First-principles data

Ga4HgSb4Te (11-20) surface [R3m, #160], 8.7 Å thick
functional: DFT-HSE06
electron affinity χ: 3.86 eV

BiCa4Te2I (100) surface [I4/mmm, #139], 15.8 Å thick
functional: r2SCAN+rVV10
electron affinity χ: 2.74 eV

Sn3Au3K [Pmmn, #59]
functional: r2SCAN+SOC
E_form: -0.27 eV/atom

ordered K1.25Na0.75O [Imm2, #44]
functional: DFT-HSE06
calculated band gap: 2.07 eV

Ti4Nb3Pd [Pmmm], neutral Nb vacancy (site 2 of 2), 32-atom cell
functional: DFT-r2SCAN
mean radial displacement of the defect's first coordination shell (positive outward): -0.139 Å
maximum atomic displacement in the host lattice: 0.257 Å

Mg3AuZn8 [R3m]
functional: DFT-PBEsol
C33: 161.9 GPa
C44: 33.80 GPa
ν_H: 0.294

Pt6Co5Mo (001) surface [Immm, #71], 5.7 Å thick
functional: DFT-PBEsol
net spin moment: 0.79 Bohr magnetons per atom

Sn2Ag3AuNi6 [P3m1, #156]
functional: PET-OMat-S (machine-learned potential)
bulk modulus B: 116 GPa

AuCo2Te4 [I4_1/amd, #141], neutral O interstitial (O_i), 28 atoms per supercell, pure elements as reference
functional: DFT-PBEsol
E_form: -0.52 eV

MoZrO4 (110) surface [I4_1/amd, #141], 8.8 Å thick
functional: TM
VBM depth below vacuum: 3.94 eV

FeNbP (010) surface [Pnma, #62], 3.6 Å thick
functional: DFT (LDA)
remark: doubtful
electron work function: 4.46 eV

Ga2Ni2YMg (11-20) surface [P-3m1, #164], 8.3 Å thick
functional: DFT-PBEsol
surface energy: 1.51 J/m²

Cs5HBr4 [I4/mmm], (110) surface, 10.7 Å film
functional: HISS+SOC
calculated minimum direct energy gap: 3.909 eV

yttrium orthoaluminate [R-3c, #167], neutral antisite Al on the Y sublattice (Al_Y), 40-atom supercell
functional: DFT-HSE06
calculated widest DOS gap near the Fermi level E_F: 6.606 eV
calculated gap between the highest occupied and lowest unoccupied levels: 6.606 eV

Y4CuIn [P21/m]
functional: r2SCAN+SOC
electronic density of states near the Fermi level (within about 0.4 eV): 0.870 states/eV per atom

MnPt3Cu [Cmcm], (001) surface, 3.9 Å film
functional: SevenNet-l3i5 (machine-learned potential)
remark: not the ground state
surface energy: 1.67 J/m²